Crystal  Case  Theory  Remark  Result
TiN(111) with θ(O) = 1 at the next N sites and θ(H) = 1/3 on top of the O  reaction Ru(PhEt)(Et-chd) → Ru(PhEt)* + Et-chd (with further changes of bonds; Ru(PhEt)(Et-chd) = (1-ethyl-1,4-cyclohexadiene)(ethylbenzene)ruthenium), 0.93 nm² surface unit cell, gas-phase pressure of 10 Pa  transition-state theory on optB88-vdW//r²SCAN+rVV10  r2SCAN+rVV10 missed its lab check on sticking probabilities; crowded by its periodic images; from a constrained structure, not a true saddle; other bonds change too; with estimated vibrations  log10 of net reaction events per site per second at 150 °C, disregarding competing reactions -5.5; log10 of net reaction events per site per second at 250 °C, disregarding competing reactions -2.8; log10 of net reaction events per site per second at 350 °C, disregarding competing reactions -2.8; log10 of net reaction events per site per second at 450 °C, disregarding competing reactions -2.9
OH-terminated amorphous HfO2 (6.7 OH nm⁻²)  reaction Hf(NEtMe)4 → HfC12H32N4(H)* (in which the surface's O-H bond parts, with what it took from the surface in brackets; Hf(NEtMe)4 = tetrakis(ethylmethylamido)hafnium) at a full inhibitor layer of butanethiol (bound by BuSH + OH* → C4H9S* + H2O; 3.3 per nm²), 1.19 nm² surface unit cell, gas-phase pressure of 10 Pa  transition-state theory on r²SCAN+rVV10  not checked against measurements; from a constrained structure, not a true saddle; one patch of a glass that a learned potential made; the product can fall back, so it assumes a further step that takes 1 s; the top may be a constrained point on the way into the layer; with estimated vibrations  log10 of net reaction events per site per second at 250 °C, disregarding competing reactions -5.3; log10 of net reaction events per site per second at 350 °C, disregarding competing reactions -7.4
clean Ru(0001) surface  reaction MoO2(acac)2 → MoO(acac)2* + O* (MoO2(acac)2 = bis(acetylacetonato)dioxomolybdenum), 1.57 nm² surface unit cell, gas-phase pressure of 10 Pa  transition-state theory on rev-vdW-DF2//r²SCAN+rVV10  this method missed its lab check on sticking probabilities; a bond of the adsorbed molecule is much longer than in the gas; an unconfirmed saddle; with estimated vibrations  log10 of the surface reaction rate constant relative to the adsorbed state, k in s⁻¹, T = 250 °C 12.5
methyl-terminated amorphous SiO2 with residual OH (2.8 Si-CH3 and 1.4 OH per nm²), a model of SiOCH  reaction O-H* + Ru(EtCp)(dmpd) → O-Ru(EtCp)* + Hdmpd (Ru(EtCp)(dmpd) = (2,4-dimethylpentadienyl)(ethylcyclopentadienyl)ruthenium) at a full inhibitor layer of acetic acid (bound by AcOH + OH* → C2H3O2* + H2O; 0.7 per nm²), slab cell with a surface area of 1.45 nm²  ωB97M-V//r²SCAN+rVV10  not checked against measurements; one patch of a glass that a learned potential made; the slab may have a lower form; the top may be a constrained point on the way into the layer  transition-state energy relative to the separated reactants 0.77 eV; ΔETS = ETS(with inhibitor) − ETS(without inhibitor), best site on each surface 0.34 eV
clean W(110) surface  reaction Mo(cht)(CO)3 → C10H7MoO3* + H* (by C-H scission; Mo(cht)(CO)3 = tricarbonyl(cycloheptatriene)molybdenum) at a full inhibitor layer of butanal (bound by butanal → C4H7O* + ½ H2; 4.0 per nm²), less one molecule per cell,, slab cell with a surface area of 1.48 nm²  rev-vdW-DF2//r²SCAN+rVV10  not checked against measurements; no path to this product was searched; the inhibitors move aside, over an unknown barrier  reaction energy from the separated reactants to the adsorbed products -0.98 eV
clean Cu(111) surface  reaction AlH3(NMe3) → AlH2(NMe3)* + H* (AlH3(NMe3) = trihydrido(trimethylamine)aluminium) at a full inhibitor layer of butanethiol (bound by BuSH → C4H9S* + ½ H2; 6.1 per nm²), 1.48 nm² surface unit cell, gas-phase pressure of 10 Pa  transition-state theory on r²SCAN+rVV10  not checked against measurements; a surface atom is drawn up, over an unknown barrier; from a constrained structure, not a true saddle; the final products' energy is unknown; with estimated vibrations  log10 of net reaction events per site per second at 150 °C, disregarding competing reactions -38.9; log10 of net reaction events per site per second at 250 °C, disregarding competing reactions -31.4; log10 of net reaction events per site per second at 350 °C, disregarding competing reactions -26.4